Computed values

[DFT-r2SCAN] La3Bi2Te (P-3m1), neutral Te interstitial, 24-atom cell: displacement d_max of the most displaced host atom = 0.362 Å
[DFT-r2SCAN] Rb4IrO4 (C2/m, No. 12), O_i[0], 36 atoms/cell: displacement d_max of the most displaced host atom = 0.721 Å
[DFT-r2SCAN] KBa2O6I (R-3, No. 148), F_i[0], 30 atoms/cell: displacement d_max of the most displaced host atom = 0.626 Å
[DFT-r2SCAN] NiCu (R-3m), neutral H interstitial, 36-atom cell: displacement d_max of the most displaced host atom = 0.042 Å